Calculated properties

| crystal | case | theory | remark | Gibbs energy of the fifth transition state relative to the separated reactants (Si-N breaks, 25 °C) [kJ/mol] |
|---|---|---|---|---|
| aqueous-phase scission of the silicon–nitrogen bond in SiF<sub>3</sub>-NHSi(CH<sub>3</sub>)<sub>3</sub> (a molecular model for SiCN) by H<sub>3</sub>PO<sub>4</sub> | 1 M etchant, 3 more waters treated explicitly, associative channel | ωB97M-V/C-PCM//B3LYP-D4 | this method missed its lab check; no saddle was found, so a constrained structure stands in for it | 36.7 |